Simulation summary

We ran r²SCAN on a neutral Sb vacancy in Rb2CaMgSb2 (P-4m2) (24-atom cell) and found that its average outward movement of the atoms coordinating the defect site is -0.094 Å and its displacement d_max of the most displaced host atom is 0.227 Å. When the (11-20) surface of rhombohedral CaLaAsSe (R3m, No. 160) (8.6 Å thick) is calculated with BEEF-vdW, the electron affinity is 3.13 eV. When a neutral hafnium-on-titanium antisite in hexagonal HfTiN2 (P63/mmc, No. 194) (supercell size: 32 atoms, reference: pure elements) is calculated with LAK (remark: doubtful: it includes the strain energy of another functional's geometry), the formation energy E_f is -0.01 eV. We ran HSE06+D3(BJ) on a nitrogen-on-sulfur substitution (site 1 of 6) in monoclinic TaMoS3Te (Pm, No. 6) (1/12 substitution) and found that its substitutional energy is 2.62 eV. When the (110) surface of monoclinic SrV3O8 (C2/m, No. 12) (14.0 Å thick) is calculated with r²SCAN, the avg. NN distance rNN is 1.755 Å, the separation of the film's two opposite outermost atomic planes is 12.10 Å and the closest atom–atom distance is 1.597 Å. When the (11-20) surface of Mo3MnGa2C2 (P3m1) (4.5 Å film) is calculated with HSE06, the density of states within about 0.2 eV of the Fermi energy is 0.231 states/eV per atom, the spin polarization near the Fermi level is 42.67 % and the maximum atom-resolved spin moment is 3.762 μB. We ran r2SCAN+SOC on a magnesium-on-zinc substitution in hexagonal NbIrZn (P-62m, No. 189) (1/9 substitution) (remark: doubtful: it includes the strain energy of another functional's geometry) and found that its substitutional energy is 0.47 eV. When a neutral germanium-on-bismuth antisite in rhombohedral Ge2BiGaTe5 (R3m, No. 160) (36-site supercell) is calculated with HSE03 (remark: doubtful), the density of states within about 0.4 eV of the Fermi energy is 0.262 states/eV per atom.